Computed values

DFT (PBEsol) gives BiLuO8SbY [C2] a hole conductivity effective mass (directional harmonic mean) of 3.176 mₑ, a G_VRH of 66.45 GPa, a Young's modulus (Voigt–Reuss–Hill average) of 173.4 GPa, a frequency of the highest optical mode at Γ in the computed cell of 673.7 cm⁻¹, an YLuBi2O8–YLuSb2O8 mixing energy (C2 endmembers as reference) of 6.421 meV/atom and a polycrystalline Poisson's ratio ν (Hill average) of 0.304.